Compound; Symmetry; Case; Theory; Remark; Result
adsorption system of HCl on hydroxylated Al₂O₃(0001) (α phase), 15.3 bridging OH nm^-2; -; not dissociated, surface concentration 0.73E14 cm-2; r²SCAN+rVV10; at best metastable, as a reacted form is lower in r2SCAN+rVV10; "Cl-H(ads)···O hydrogen bond length (shortest, H···O) 1.51 Å; largest Δr(Cl–H) upon adsorption 0.103 Å"
unsupported slab model of β-Ga₂O₃(001) built from 6 cation layers of the C2/m crystal; -; Miller indices referred to a 12.2 × 3.0 × 5.8 Å cell, 2×1 surface cell, 2 HF adsorbed per 37 Å² cell on each surface; one-shot HSE06 on r²SCAN+rVV10 orbitals and geometries; "not checked against measurements; sensitive to the arrangement of H; the k-mesh can miss a band edge"; "ionization energy averaged over both surfaces 9.45 eV; electron affinity averaged over both surfaces 5.00 eV; computed energy band gap (counting any surface states) 4.5 eV"
one Fe atom on free-standing pristine monolayer 1T-SnS2; -; at the transition state for passing through; r²SCAN+rVV10; -; "distance from the sheet's mid-plane 0.34 Å; net Bader charge of Fe 0.53 e; local magnetic moment on the Fe atom from Hirshfeld partitioning 2.50 μB; total magnetic moment 2 μB; d_min(Fe–S) 2.04 Å; d_min(Fe–Sn) 2.43 Å"
amorphous SiO2 with 4.1 OH per nm²; -; "reaction O-H* + O-AlEt2* → (O)2AlEt* + C2H6 (later ligand exchange; following O-H* + AlEt3 → O-AlEt2* + C2H6; the grafted Al is bonded to one O and one OH of the surface), 1.45 nm² cell"; ωB97M-V//r²SCAN+rVV10; "r2SCAN+rVV10 missed its lab check on barriers; a higher saddle may lie on the way; one patch of a glass that a learned potential made"; "activation energy barrier (Ea) 0.60 eV; reverse activation energy from the adsorbed products 1.78 eV"
Ru(0001) with a terrace Cl coverage of 4.0 nm⁻²; -; etch step *RuCl3 + *Cl → RuCl4(g) (the Ru is an adatom, and takes Cl from the terrace), 1.01 nm² surface cell; r²SCAN+rVV10; the saddle may be that of another motion; "Ru-Cl separation at the saddle point (bond formed in the reaction) 3.81 Å; Ru-Cl distance at the transition state, a bond that the reaction breaks, shorter of two 2.42 Å; r‡(Ru-Cl), longer of two cleaved bonds 2.83 Å; lower bound on the imaginary frequency of the transition state 61 cm^-1"
o-HfO₂; Pca2₁; Siᵢ center; DD-RSH-CAM; "a lower state may be missing; the guest may have taken a host atom's site; a further charge may be stable; this method missed its lab check"; q_min (lowest stable charge state) -4 e
the product complex of the gas-phase ligand exchange TiCl4 + Al(CH3)3 → Ti(CH3)Cl3 + Al(CH3)2Cl; -; singlet; ωB97X-D3(BJ); -; "entropy difference ΔS vs. free reactants (298 K, 1 bar) -155.4 J/(mol K); length of the additional Cl-Al bond between the two reactants 2.30 Å; Cl–Al Mayer BO (additional inter-reactant bond) 0.59; net Hirshfeld charge on the first reactant moiety -0.04 e"
rock-salt ZrN; Fm-3m; Cr on Zr's site; RPBE; not checked against measurements; elastic dipole P, with Pij = P δij (positive for expansion of the host) -7.4 eV
ZrO₂ with the monoclinic P21/c structure and 6.25% cationic substitution by Ge; -; Zr₃₀Ge₂O₆₄ SQS supercell, one configuration, matched to the polar phase's (001) plane at -3% biaxial strain, own lowest-energy orientation; r²SCAN+rVV10; not checked against measurements; "mean static k value at fixed strain 18.9; strain-clamped static relative permittivity normal to the film, longest cell axis out of plane and unique twofold axis in plane 15.9; orientationally averaged ε∞ 4.87; smallest principal component of the clamped static dielectric tensor 15.7; second-largest principal static permittivity at constant strain 19.9; highest principal static k value at fixed strain 21.1"
Ge-terminated Si(001)-(2×1), clean apart from the reaction site, with Ge as the top atomic layer; -; "reaction C(CH3)3* → H* + CH2C(CH3)2(g) (β-hydride elimination; the group's β H atom goes to a surface Ge atom that is two bonds from its site) at the two atoms of one dimer (Ge-C(CH3)3 and Ge-H), 2.36 nm² surface cell"; r²SCAN+rVV10; "a state with two lone dangling bonds may have a lower, spin-polarized form; its electronic state is in doubt"; H–Ge distance for the bond formed in the reaction, in the product 1.54 Å
process OsO₂(g) + e⁻ → OsO(g) + O⁺(g) + 2e⁻; -; -; ωB97M-V//ωB97X-D3(BJ); "not checked against measurements; a ground state's spin is unsure; spin-contaminated; lacks the spin-orbit correction"; thermochemical threshold at 0 K 20.13 eV
bare Si(100)-p(2×2) surface with asymmetric dimers; -; one impact of a neutral 5 eV F atom, incident along the normal, on a line that passes 1.79 Å from Si at the top and 0.84 Å from Si 1.4 Å below the top, slab at 0 K, at the moment of the greatest force on the projectile; RPBE on r²SCAN geometries; "not checked against measurements; one trajectory, not a mean"; potential energy U, with U = 0 for the slab at rest and the projectile infinitely far away -0.44 eV